Calculated properties

When [1-210](40-41) STGB of hcp Ru is calculated with r²SCAN (remark: not checked against measurements), the separation work is 4.86 J m-2.
We ran HSE on the chlorine–vacancy pair moving on the fluorine sublattice in cubic calcium fluoride (Fm-3m) (path: the lowest for long-range travel, charge +1) (remark: not checked against measurements) and found that its migration barrier is 0.44 eV, its migration volume (positive if pressure raises the barrier) is 4.1 Å³, its dE_m/dε for in-plane biaxial strain, (001) plane (ε > 0 in tension, min. over orientations) is -49 meV/%, its maximum ∂E_m/∂ε_biax over orientations, (001) plane, tensile strain positive is -3 meV/%, its lowest (signed) strain coefficient of the migration energy among orientations, under uniaxial tension along [110] is -54 meV/% and its maximum strain derivative of the migration barrier over orientations, uniaxial stress along [110] (tensile strain positive) is 29 meV/%.
We ran LAK on tetragonal MgRuSn4 (I4/mcm) (r2SCAN-optimized geometry) and found that its product of bulk resistivity and electron mean free path for current along a, with constant mean free path is 84.3 ×10⁻¹⁶ Ω m², its c-axis ρ₀λ figure of merit in the constant-mean-free-path approximation is 25.2 ×10⁻¹⁶ Ω m² and its ρλ (constant λ, from direction-averaged σ) is 47.3 ×10⁻¹⁶ Ω m².
We ran RPBE on r2SCAN geometries on the recoil ejection of N from the surface of pristine (100) facet of NbN (nitrogen at the very top of the slab, attached through 5 N–Nb bonds, recoiling perpendicularly outward, 0 K, 0.78 nm² cell) (remark: not checked against measurements) and found that its energy cost of removing a neutral nitrogen atom with all atomic positions fixed is 6.89 eV.
We ran ωB97M-V without VV10//ωB97X-D3(BJ) on gaseous RhCp(CO)(NMe3) (name: carbonyl(cyclopentadienyl)(trimethylamine)rhodium) and found that its μ_tot is 4.12 D.
We ran transition-state theory on r2SCAN+rVV10 on the reaction MoO2Cl2 → MoO2Cl* + Cl* at a full inhibitor layer of 3-hexyne (bound by hexyne → C6H9* + ½ H2; 3.0 per nm²) on clean Pt(111) (at a gas pressure of 10 Pa, in a 1.67 nm² simulation cell) (remark: not checked against measurements; an unconfirmed saddle; the product can fall back, so it assumes a further step that takes 1 s; with estimated vibrations) and found that its log₁₀ of the net reaction rate per surface site (s⁻¹) at 250 °C, side reactions ignored is -22.6, its log₁₀ of the net reaction rate per surface site (s⁻¹) at 400 °C, side reactions ignored is -20.5 and its log₁₀ of the net reaction rate per surface site (s⁻¹) at 550 °C, side reactions ignored is -19.1.
When Pt-substitutional Au in freestanding ML 1T-PtSe2 is calculated with rev-vdW-DF2 (remark: a lower bound, as the guest's own compounds aren't counted; not checked against measurements), the neutral dopant formation energy in Pt-rich conditions with fcc Au as the dopant reference is 1.74 eV and the neutral dopant formation energy in Se-rich conditions with fcc Au as the dopant reference is 0.86 eV.
We ran r²SCAN on an N vacancy near the interface of SiO2 on GaN(1-100) (3.3 Å into the GaN from interface 1, total charge +2, reaction: H in the N vacancy → the vacancy + H on a nearby anion) (remark: one path at one site in one model; only H's modes are counted; not checked against measurements) and found that its vibrational zero-point term in the forward activation barrier for ¹H is -0.036 eV, its zero-point energy contribution to the forward reaction barrier for deuterium is -0.026 eV, its ΔZPE of the reverse barrier with hydrogen is -0.187 eV, its zero-point vibrational energy correction to the reverse activation barrier, deuterium isotope is -0.132 eV, its change in reaction energy due to zero-point energy, for hydrogen is 0.151 eV and its ZPE correction to the reaction energy (D) is 0.107 eV.
When the reaction P-O + HF → P-F + H-O of one molecule with one P-O bond in P-doped silica glass (PSG, atomic P/Si = 1/8, Si32P4O74 supercell) (single reaction site picked for a low TS: breaking bond 1.58 Å, first shell of attacked P 4 O, first shell of leaving O 2 P, angle at leaving atom 132°) is calculated with r2SCAN on r2SCAN+rVV10 geometries (remark: the same calculation in r2SCAN+rVV10 missed its lab check on reaction energies; the glass is a bond-switching model), the ΔE_rxn (vs. free molecule + empty glass, negative = favourable) is -0.28 eV.
When Nb on Sn's site in rutile SnO2 (P42/mnm) (charge +1, no free-carrier scattering, 1e20 defects/cm³, averaged over directions) is calculated with PBEsol (partly with r2SCAN force constants) + T-matrix and Boltzmann transport (remark: the same calculation in r2SCAN missed its lab check on dopants that give free carriers; the defect's scattering is probably a little low; the change in the bonds probably reaches beyond the atoms calculated), the lattice thermal conductivity κ_L at 300 K including only the force-constant perturbation of the defect is 32.7 W/(m K).
When B in place of one N atom in the top plane of the N-terminated ε-TaN(10-11) surface is calculated with rev-vdW-DF2, the z(B) − z(top atoms of clean surface) is 0.34 Å, the off-site displacement of B is 0.34 Å, the distance between B and the closest Ta atom is 2.12 Å, the net charge on boron (Bader partitioning) is -1.07 e and the greatest distance moved by a host atom is 0.08 Å.
When the gas-phase reaction Ru(C2H5)Cp(CO)2 + cyclo[NHSiH2NHSiH2] → Ru(NHSiH2NHSiH2CH2CH3)Cp(CO)2 (second reactant: a molecular model of a silazane ring of two Si; surface modeled: silicon nitride) is calculated with ωB97X-D3(BJ) (remark: a structure keeps a stray imaginary mode), the singlet TS entropy relative to isolated reactants (T = 298 K, p = 1 bar) is -192.1 J/(mol K) and the ΔZPE‡ (singlet, relative to separated reactants) is 1.8 kJ mol⁻¹.
When the gas-phase reaction [Pb(NMe2)2]2 → 2 Pb(NMe2)2 is calculated with ωB97M(2)//PBE0-D3(BJ) (remark: not checked against measurements), the dissociation enthalpy at 298 K is 148.8 kJ mol⁻¹.
We ran ωB97M-V//ωB97X-D3(BJ) on gaseous SbI2 (name: antimony diiodide) (remark: a ground state's spin is unsure) and found that its Sb(5p) character of the attached electron's orbital at the anion's equilibrium geometry is 75 %, its I(5p) character of the attached electron's orbital at the anion's equilibrium geometry is 24 % and its RMS radius of the excess-electron orbital in the relaxed anion is 2.2 Å.
When the gas-phase dissociation SiF2(NHMe) → SiF(NHMe) + F is calculated with B2GP-PLYP-D3(BJ)//ωB97X-D3(BJ) (remark: not checked against measurements), the BDE at 0 K is 4.50 eV.
When gaseous RhO2⁺ (singlet, cation of: rhodium dioxide) is calculated with ωB97X-D3(BJ), the Rh(center)–O(ligand) distance is 1.648 Å and the angle O-Rh-O is 145 deg.
We ran rev-vdW-DF2 with spin-orbit coupling on a 5-layer stack of WS2 in AbA CaC AbA BcB CbC stacking (stacking notation starts at the bottom, capitals mark anions) (remark: not checked against measurements) and found that its VB edge position at Γ relative to E_vac on the upper side is -5.400 eV, its fraction of the VBM state localized on layer 1 from the bottom is 2 %, its fraction of the VBM state localized on layer 2 from the bottom is 12 %, its fraction of the VBM state localized on layer 3 from the bottom is 34 %, its fraction of the VBM state localized on layer 4 from the bottom is 41 % and its fraction of the VBM state localized on layer 5 from the bottom is 11 %.
We ran r2SCAN+rVV10 on the etch step HCl(g) → Cl (on 1 Hf) + H (on 1 O) (HCl splitting its H-Cl bond, starting over Hf and O) on amorphous HfO2 surface with an OH density of 6.7 nm⁻² (surface area of 1.19 nm² per cell) (remark: not checked against measurements; no saddle was found; one patch of a glass that a learned potential made; the barrier from the intact adsorbed state is unknown) and found that its E_a from the initial state of the path is 0.00 eV.
When the scission of the Si-N bond of Si(NH2)2(OH)-NHSiH3 (a Si3N4 model cluster) by HF2⁻ in aqueous solution (3 added explicit waters, c(etchant) = 1 mol/L, along the associative path) is calculated with ωB97M-V/SMD//B3LYP-D4 (remark: this method missed its lab check), the electronic complexation energy (reactant complex minus separated reactants) is -60.5 kJ mol⁻¹, the electronic energy of the first transition state (Si-F bond formation) relative to the separated reactants is -34.2 kJ mol⁻¹, the electronic energy of formation of the first intermediate (adduct) from the isolated reactants is -112.7 kJ mol⁻¹, the electronic energy of TS2 (H transfer) relative to the separated reactants is -30.4 kJ mol⁻¹, the ΔE_elec of INT2 (adduct) vs. separated reactants is -34.2 kJ mol⁻¹ and the E_elec(TS3, H transfer) − ΣE_elec(isolated reactants) is -28.2 kJ mol⁻¹.
We ran HSE06 on r2SCAN geometries on an O atom (bonded to 1 In and 2 Zn; 3.51 Å from the defect) at interstitial H (charge -1; as a hydroxyl; nearest metals Zn at 2.3 Å, In at 2.5 Å, In at 2.6 Å, In at 3.0 Å and Ga at 3.5 Å) in low-density amorphous structure of InGaZnO4 at 5.53 grams per cubic centimetre (remark: such values missed their lab check; a learned potential made the glass; metals trap two of the electrons, and in HSE06 such forms are almost never as stable as charge +1; includes a lasting rearrangement of the glass) and found that its C_Q(¹⁷O) is 4.00 MHz.
We ran r2SCAN + harmonic transition-state theory on the •Si≡Si3 defect near the SiO2/Si(001) interface (0.7 Å into the Si from interface 2, total charge 0, reaction: Si-H → bare Si + H on a nearby anion) (remark: one path at one site in one model; only H's modes are counted, with one too many at the saddle; no tunnelling; the same calculation in HSE06 missed its lab check) and found that its hydrogen/deuterium rate ratio of the forward reaction at 125 °C is 1.2 and its hydrogen/deuterium rate ratio of the forward reaction at 400 °C is 1.1.
We ran r2SCAN+rVV10 on antipolar orthorhombic (Pbca) ZrO2 doped with 6.25 cat.% Y, charge-compensated by oxygen vacancies on 1.56% of the O sites (epitaxially strained to the (001) plane of the polar phase at +3% biaxial strain, in its own lowest-energy orientation, single Zr30Y2O63 SQS) (remark: not checked against measurements) and found that its energy above the polar Pca2_1 film is -22.6 meV per formula unit.
When an O atom (bonded to 4 Zn; 3.81 Å from the defect) at interstitial H (charge -1; as H on metal; nearest metals Zn at 1.6 Å, Zn at 1.8 Å, Zn at 2.6 Å, Ga at 2.9 Å and Zn at 3.2 Å) in amorphous Ga-Zn oxide (Ga:Zn = 1:5) is calculated with LAK on r2SCAN geometries (remark: such values missed their lab check; a learned potential made the glass; usually not the lowest form at this charge), the C_Q(¹⁷O) is 2.61 MHz.
When the reaction Ru(EtCp)2 → C14H17Ru* + H* (by C-H scission; Ru(EtCp)2 = bis(ethylcyclopentadienyl)ruthenium) at a full inhibitor layer of butanethiol (bound by BuSH → C4H9S* + ½ H2; 5.9 per nm²), less one molecule per cell, on bare Mo(110) (1.54 nm² cell, gas at 10 Pa) is calculated with transition-state theory on r2SCAN+rVV10 (remark: not checked against measurements; an unconfirmed saddle; the inhibitors move aside, over an unknown barrier; with estimated vibrations), the activation energy of the reaction from the adsorbed state, from the local Arrhenius slope at 250 °C is 1.49 eV, the log10 of the prefactor of the reaction from the adsorbed state in s⁻¹ at 250 °C is 12.9, the log10 k_fwd (k_fwd in s⁻¹, adsorbed reactant) at 250 °C is -1.4, the log10 k_r (reverse reaction, k_r in s⁻¹) at 250 °C is 4.7 and the lg of the reactive collision probability at the surface at 250 °C is -14.1.